First-principles data

According to RPBE on r2SCAN+rVV10 geometries, a shorted capacitor of polar (Pca21) HfO2 (001) between IrAl(110) electrodes (8 cation planes thick, CsCl-type IrAl strained to fit the film, abrupt single-domain model, polarization counted from cubic fluorite, polarized from bottom to top, with one O moved from the film's outermost layer into the electrode at the top interface, one per 79 Å², neutral cell) (remark: the same calculation in r2SCAN+rVV10 missed its lab check) has an energy to move that O into the electrode of 4.03 eV.